At the DFT-r2SCAN level, the (001) surface of MgCo4Sn6 (I-42m) (9.3 Å film) shows a mean distance to the nearest neighbour of 2.568 Å, a distance between the film's outermost nuclei of 8.936 Å and a shortest distance between two atoms of 2.461 Å. At the DFT-r2SCAN level, SnPo(110) surface (F-43m) (10.2 Å film) shows a mean distance to the nearest neighbour of 3.057 Å, a distance between the film's outermost nuclei of 6.960 Å and a shortest distance between two atoms of 3.038 Å. According to DFT-PBEsol, a thin (100)-oriented layer of Y₄ScSb₅ (about 14 Å thick ({310} on the underlying cubic axes), with Lu for the outermost Y) has a mean distance to the nearest neighbour of 2.944 Å, a height between the outermost atoms of 13.79 Å and a distance from a replaced site to the nearest atom of the rest of the film of 2.862 Å. At the DFT-r2SCAN level, ReTe₂(001) surface (Pa-3) (6.5 Å film) shows a mean distance to the nearest neighbour of 2.694 Å, a distance between the film's outermost nuclei of 3.527 Å and a shortest distance between two atoms of 2.694 Å. At the DFT-HSE06 level, MgTe₂(010) surface (Pnnm) (17.6 Å film) shows a mean distance to the nearest neighbour of 2.797 Å, a distance between the film's outermost nuclei of 15.99 Å and a shortest distance between two atoms of 2.739 Å. At the DFT-HSE06 level, the (010) surface of Ca2MgWO6 (P21/c) (8.3 Å film) shows a mean distance to the nearest neighbour of 1.946 Å, a distance between the film's outermost nuclei of 7.548 Å and a shortest distance between two atoms of 1.792 Å. According to DFT-r2SCAN, the (10-10) surface of BaRh2In (R-3m) (8.0 Å film) has a mean distance to the nearest neighbour of 2.666 Å, a distance between the film's outermost nuclei of 7.052 Å and a shortest distance between two atoms of 2.546 Å. At the DFT-PBEsol level, Mn₃Fe₂Co(010) surface (Cmm2) (3.9 Å film) (remark: doubtful) shows a mean distance to the nearest neighbour of 2.308 Å, a distance between the film's outermost nuclei of 2.200 Å and a shortest distance between two atoms of 2.091 Å. At the DFT-r2SCAN level, WRu₃(100) surface (I4/mmm) (3.8 Å film) shows a mean distance to the nearest neighbour of 2.490 Å, a distance between the film's outermost nuclei of 1.801 Å and a shortest distance between two atoms of 2.467 Å. According to DFT-r2SCAN, ScNiAl₂(001) surface (Cmcm) (6.6 Å film) has a mean distance to the nearest neighbour of 2.452 Å, a distance between the film's outermost nuclei of 5.803 Å and a shortest distance between two atoms of 2.370 Å. According to DFT-PBEsol, a thin (001)-oriented layer of Ni₄S (about 10 Å thick, with Cu for the outermost Ni) has a mean distance to the nearest neighbour of 2.176 Å, a height between the outermost atoms of 8.823 Å and a distance from a replaced site to the nearest atom of the rest of the film of 2.202 Å. According to DFT-PBEsol, a thin (010)-oriented layer of CrPt₅ (about 12 Å thick, with Ni for the outermost Pt) has a mean distance to the nearest neighbour of 2.541 Å, a height between the outermost atoms of 8.955 Å and a distance from a replaced site to the nearest atom of the rest of the film of 2.453 Å. At the DFT-r2SCAN level, HfZrCu₆(11-20) surface (R-3) (3.7 Å film) shows a mean distance to the nearest neighbour of 2.497 Å, a distance between the film's outermost nuclei of 2.782 Å and a shortest distance between two atoms of 2.454 Å. According to DFT-PBEsol, Co(0001) surface (P6/mmm) (5.6 Å film) has a mean distance to the nearest neighbour of 2.252 Å, a distance between the film's outermost nuclei of 4.503 Å and a shortest distance between two atoms of 2.251 Å. At the DFT-r2SCAN level, HfPdZn₄(110) surface (P4/mmm) (10.6 Å film) shows a mean distance to the nearest neighbour of 2.647 Å, a distance between the film's outermost nuclei of 8.799 Å and a shortest distance between two atoms of 2.579 Å. According to DFT-PBEsol, SmTlSe₂(11-20) surface (R-3m) (4.2 Å film) has a mean distance to the nearest neighbour of 2.830 Å, a distance between the film's outermost nuclei of 1.993 Å and a shortest distance between two atoms of 2.777 Å.